Within r2SCAN molecular dynamics, one impact of a neutral 35 eV Ar atom on reconstructed a-SiO2 surface with F (incident along the normal, aimed at a point 0.1 Å from the highest atom, which is F, on a line that passes 0.10 Å from F 0.8 Å above the top and 1.02 Å from Si 0.4 Å below the top, slab at 0 K, at the moment of the greatest force on the projectile) (remark: one trajectory, not a mean; a learned potential made the glass) is found to have a force on the projectile of 41.9 eV/Å and a distance from the projectile to the nearest F atom of 1.44 Å.

Within r2SCAN molecular dynamics, one impact of a neutral 50 eV Ar atom on H-passivated Si(111) (one H per top Si) after 5.2 per nm² of H-to-F exchange (normal incidence at 0 K, aimed 0.1 Å off the highest Si, the path missing an H 1.5 Å above the top by 0.10 Å and a top-level Si by 0.10 Å, when the force on the projectile is largest) (remark: one trajectory, not a mean) is found to have a force on the projectile of 28.0 eV/Å, a distance from the projectile to the nearest H atom of 1.12 Å, a depth of the projectile (below the host's highest atom, negative above it) of -2.04 Å and a kinetic energy of the projectile of 34.65 eV.

Within r2SCAN molecular dynamics, one impact of a neutral 35 eV Ar atom on pristine TiN(100) (impact along the surface normal, aimed at 0.1 Å from the centre of the broadest gap between the top-lying atoms, b = 1.40 Å and b = 1.58 Å relative to two top N atoms, slab at 0 K, at the peak of the force on the projectile) (remark: one trajectory, not a mean) is found to have a force on the projectile of 26.2 eV/Å, a distance from the projectile to the nearest Ti atom of 1.76 Å, a depth of the projectile (below the host's highest atom, negative above it) of -0.73 Å and a kinetic energy of the projectile of 14.38 eV.